r2SCAN gives Na2C2O4 (space group P21/c) (at 300 K) an a-axis lattice thermal conductivity of 2.5 W/m-K and a κ$_L$,b of 2.3 W/m-K. r2SCAN predicts that MgSe2O7 (space group P-1) (at 300 K) has an a-axis lattice thermal conductivity of 2.9 W/m-K, a κ$_L$,b of 2.5 W/m-K and a phonon thermal conductivity parallel to c of 1.7 W/m-K. r2SCAN+U gives tavorite LiFe(SO4)F (space group P-1) (at 300 K) a κ$_{ph}$ of 2.5 W/m-K, a lattice thermal conductivity κ$_l$ in the absence of isotopic disorder of 2.5 W/m-K, a lattice thermal conductivity at a grain size of 100 nm of 2.2 W/m-K and a lattice component of thermal diffusivity of 1.0 mm²/s. r2SCAN+U gives CaCoP$_4$O$_{12}$ (space group #15) (at 300 K) an a-axis lattice thermal conductivity of 1.8 W/m-K, a κ$_L$,b of 2.4 W/m-K and a phonon thermal conductivity parallel to c of 1.8 W/m-K. r2SCAN+rVV10 predicts that sulfur(VI) oxide (space group #14) (at 300 K) has a κ$_{ph}$ of 2.8 W/m-K, a lattice thermal conductivity κ$_l$ in the absence of isotopic disorder of 2.8 W/m-K, a lattice thermal conductivity at a grain size of 100 nm of 2.6 W/m-K, a lattice component of thermal diffusivity of 1.4 mm²/s and a heat-capacity-weighted anharmonic linewidth-to-frequency ratio in percent of 2.0. r2SCAN predicts that potassium lutetium double phosphate (space group #11) (at 300 K) has an a-axis lattice thermal conductivity of 0.78 W/m-K, a κ$_L$,b of 1.7 W/m-K and a phonon thermal conductivity parallel to c of 1.1 W/m-K. r2SCAN gives berlinite (aluminium orthophosphate) (at 600 K) a κ$_{ph}$ of 3.1 W/m-K, a lattice thermal conductivity κ$_l$ in the absence of isotopic disorder of 3.1 W/m-K, a lattice thermal conductivity at a grain size of 100 nm of 2.7 W/m-K, a lattice component of thermal diffusivity of 1.1 mm²/s and a heat-capacity-weighted anharmonic linewidth-to-frequency ratio in percent of 3.1. r2SCAN+U gives CoSeO4·H2O (space group C2/c) (at 300 K) an a-axis lattice thermal conductivity of 4.7 W/m-K, a κ$_L$,b of 4.0 W/m-K and a phonon thermal conductivity parallel to c of 4.0 W/m-K. r2SCAN gives lutetium orthoniobate (space group #12) (at 600 K) a κ$_{ph}$ of 2.7 W/m-K, a lattice thermal conductivity κ$_l$ in the absence of isotopic disorder of 2.7 W/m-K, a lattice thermal conductivity at a grain size of 100 nm of 2.5 W/m-K, a lattice component of thermal diffusivity of 1.0 mm²/s, a heat-capacity-weighted anharmonic linewidth-to-frequency ratio in percent of 7.2 and a 3rd-order/2nd-order force ratio in percent for thermal displacements with classical statistics of 20. r2SCAN+U gives Ni(VO)$_2$(PO$_4$)$_2$·4H$_2$O (space group #87) (at 300 K) a κ$_{ph}$ of 5.8 W/m-K, a lattice thermal conductivity κ$_l$ in the absence of isotopic disorder of 5.8 W/m-K, a lattice component of thermal diffusivity of 2.4 mm²/s and a heat-capacity-weighted anharmonic linewidth-to-frequency ratio in percent of 2.0. r2SCAN gives Ba$_2$CaB$_6$O$_{12}$ (space group #167) (at 300 K) an a-axis lattice thermal conductivity of 2.7 W/m-K, a κ$_L$,b of 2.7 W/m-K and a phonon thermal conductivity parallel to c of 1.9 W/m-K. r2SCAN predicts that GaAl(PO$_4$)$_2$ (space group #5) (at 300 K) has an a-axis lattice thermal conductivity of 4.3 W/m-K, a κ$_L$,b of 4.4 W/m-K and a phonon thermal conductivity parallel to c of 6.2 W/m-K. r2SCAN gives CaTa2O6 (space group P42/mnm) (at 300 K) a κ$_{ph}$ of 4.0 W/m-K, a lattice thermal conductivity κ$_l$ in the absence of isotopic disorder of 4.0 W/m-K, a lattice thermal conductivity at a grain size of 100 nm of 3.4 W/m-K, a lattice component of thermal diffusivity of 1.6 mm²/s and a heat-capacity-weighted anharmonic linewidth-to-frequency ratio in percent of 4.7. r2SCAN predicts that CaB$_4$O$_6$F$_2$ (space group #2) (at 300 K) has a κ$_{ph}$ of 2.4 W/m-K, a lattice thermal conductivity κ$_l$ in the absence of isotopic disorder of 2.5 W/m-K, a lattice thermal conductivity at a grain size of 100 nm of 2.2 W/m-K, a lattice component of thermal diffusivity of 1.2 mm²/s and a heat-capacity-weighted anharmonic linewidth-to-frequency ratio in percent of 2.5. r2SCAN gives rubidium metavanadate (space group #57) (at 300 K) a κ$_{ph}$ of 1.5 W/m-K, a lattice thermal conductivity κ$_l$ in the absence of isotopic disorder of 1.5 W/m-K, a lattice thermal conductivity at a grain size of 100 nm of 1.4 W/m-K, a lattice component of thermal diffusivity of 0.80 mm²/s and a heat-capacity-weighted anharmonic linewidth-to-frequency ratio in percent of 5.0. r2SCAN gives Na$_2$SrP$_4$O$_{12}$ (space group #125) (at 300 K) a phonon thermal conductivity parallel to c of 2.0 W/m-K. r2SCAN gives shortite Na$_2$Ca$_2$(CO$_3$)$_3$ (at 300 K) a κ$_L$,b of 1.9 W/m-K. r2SCAN predicts that Rb2SrP2O6 (space group C2/m) (at 300 K) has an a-axis lattice thermal conductivity of 1.9 W/m-K, a κ$_L$,b of 1.6 W/m-K and a phonon thermal conductivity parallel to c of 1.7 W/m-K. r2SCAN predicts that CaV2O6 (space group C2/c) (at 300 K) has an a-axis lattice thermal conductivity of 2.4 W/m-K, a κ$_L$,b of 1.8 W/m-K and a phonon thermal conductivity parallel to c of 4.6 W/m-K. r2SCAN gives gunningite (ZnSO$_4$·H$_2$O) (at 300 K) a κ$_{ph}$ of 3.0 W/m-K, a lattice thermal conductivity κ$_l$ in the absence of isotopic disorder of 3.0 W/m-K, a lattice thermal conductivity at a grain size of 100 nm of 2.5 W/m-K, a lattice component of thermal diffusivity of 1.2 mm²/s and a heat-capacity-weighted anharmonic linewidth-to-frequency ratio in percent of 3.2. r2SCAN+rVV10 predicts that nickel dithiocyanate (space group #12) (at 300 K) has a κ$_{ph}$ of 8.0 W/m-K, a lattice thermal conductivity κ$_l$ in the absence of isotopic disorder of 8.1 W/m-K, a lattice thermal conductivity at a grain size of 100 nm of 5.5 W/m-K, a lattice component of thermal diffusivity of 4.1 mm²/s and a heat-capacity-weighted anharmonic linewidth-to-frequency ratio in percent of 1.0. r2SCAN gives barium metaphosphate (space group #14) (at 600 K) a κ$_L$,b of 1.3 W/m-K and a phonon thermal conductivity parallel to c of 0.84 W/m-K. r2SCAN predicts that low-temperature libethenite (dicopper hydroxide phosphate) (at 300 K) has an a-axis lattice thermal conductivity of 1.2 W/m-K and a phonon thermal conductivity parallel to c of 1.3 W/m-K. r2SCAN predicts that GaNb$_3$(PO$_4$)$_6$ (space group #146) (at 300 K) has a κ$_{ph}$ of 1.8 W/m-K, a lattice thermal conductivity κ$_l$ in the absence of isotopic disorder of 1.8 W/m-K, a lattice thermal conductivity at a grain size of 100 nm of 1.6 W/m-K, a lattice component of thermal diffusivity of 0.92 mm²/s and a heat-capacity-weighted anharmonic linewidth-to-frequency ratio in percent of 2.7.